Computed values

one-shot HSE06 on r2SCAN+rVV10 orbitals and geometries predicts that a free-standing (010) slab of antipolar orthorhombic (Pbca) Hf₀.₅Zr₀.₅O₂ with 4 cation layers (indices in the a, b, c = 10.0, 5.2, 5.1 Å setting, Hf/Zr alternating plane by plane, adsorbate-free) (remark: not checked against measurements; the k-mesh can miss a band edge) has an electron affinity (from the bulk band edge, mean of both faces) of 4.06 eV. r2SCAN+rVV10 predicts that a free-standing (112) film of 8 cation layers cut from tetragonal (P42/nmc) ZrO2 (indexed on a 3.6 × 3.6 × 5.2 Å cell, with 3 HF taken up on each face per 37 Å² cell) (remark: not checked against measurements; it may have no barrier to the lower form; sensitive to the arrangement of H; only metastable; the k-mesh can miss a band edge) has an electron affinity (from the bulk band edge, mean of both faces) of 3.41 eV. one-shot HSE06 on r2SCAN+rVV10 orbitals and geometries gives the 6-cation-layer unsupported (001) slab of anatase TiO₂ (space group I41/amd) (2×2 cell, with 1 × (O replaced by 2 Cl) on each face per 57 Å² cell) (remark: not checked against measurements; one-shot gaps come out too wide in this compound; the k-mesh can miss a band edge) an electron affinity (mean of both faces) of 5.11 eV and a calculated band gap (counting any surface states) of 3.04 eV. r2SCAN+rVV10 predicts that an isolated slab with 8 metal-atom layers built from bulk P21/c HfO₂ in the (-101) orientation (O → 2 F substitution, 1 per 35 Å² on each side) (remark: not checked against measurements; the k-mesh can miss a band edge) has an electron affinity (from the bulk band edge, mean of both faces) of 4.16 eV. r2SCAN+rVV10 predicts that an unsupported (100) slab of rutile SnO₂ (space group P42/mnm) containing 6 cation layers (2×1 cell, with 1 × (O replaced by 2 Cl) on each face per 30 Å² cell) (remark: not checked against measurements; the k-mesh can miss a band edge) has an electron affinity (from the bulk band edge, mean of both faces) of 6.95 eV. one-shot HSE06 on r2SCAN+rVV10 orbitals and geometries gives a free-standing (11-20) film of 10 cation layers cut from wurtzite (P63mc) GaN (with 1 HF taken up on each face per 29 Å² cell) (remark: not checked against measurements; sensitive to the arrangement of H; the k-mesh can miss a band edge) an electron affinity (from the bulk band edge, mean of both faces) of 4.41 eV. one-shot HSE06 on r2SCAN+rVV10 orbitals and geometries gives a self-standing CeO₂(110) film of 8 cationic layers derived from the bulk Fm-3m fluorite structure (adsorbate density 4 H₂O/42 Å² on each face) (remark: not checked against measurements; sensitive to the arrangement of H; one-shot gaps come out too wide in this compound; the k-mesh can miss a band edge) an electron affinity (from the bulk band edge, mean of both faces) of 2.77 eV. one-shot HSE06 on r2SCAN+rVV10 orbitals and geometries gives a free-standing rock-salt (Fm-3m) MgO(210) slab with 14 cation layers (nothing adsorbed on either face) (remark: not checked against measurements; the k-mesh can miss a band edge) an electron affinity (from the bulk band edge, mean of both faces) of -0.21 eV. one-shot HSE06 on r2SCAN+rVV10 orbitals and geometries predicts that an unsupported (-201) thin film of β-phase (C2/m) Ga₂O₃ with a thickness of 6 cation layers (2×1 slab with H₂O adsorbed on both sides, 1 per 45 Å² on each, indexed to a 12.2 × 3.0 × 5.8 Å cell) (remark: not checked against measurements; sensitive to the arrangement of H; the k-mesh can miss a band edge) has an electron affinity (from the bulk band edge, mean of both faces) of 4.51 eV. one-shot HSE06 on r2SCAN+rVV10 orbitals and geometries gives a substrate-free film with 6 layers of cations cut parallel to (100) from a theta-phase Al₂O₃ crystal (C2/m) (indexing cell 11.8 × 2.9 × 5.6 Å, biaxial strain: +2%, adsorbates: none) (remark: not checked against measurements; the k-mesh can miss a band edge) an electron affinity (from the bulk band edge, mean of both faces) of 1.47 eV. r2SCAN+rVV10 gives an unsupported (110) slab of rutile GeO₂ (space group P42/mnm) containing 3 cation layers (nothing adsorbed on either face) (remark: not checked against measurements; the k-mesh can miss a band edge) an electron affinity (from the bulk band edge, mean of both faces) of 6.03 eV. r2SCAN+rVV10 predicts that a free-standing (0001) film of 6 cation layers cut from wurtzite (P63mc) AlN (2×2 cell, with 3 × (F⁻ added on the positive face and H⁺ added on the negative face) per 33 Å² cell) (remark: not checked against measurements; sensitive to the arrangement of H; the k-mesh can miss a band edge) has an electron affinity (from the bulk band edge, polarization's positive face) of 4.72 eV and an electron affinity (from the bulk band edge, polarization's negative face) of -0.65 eV.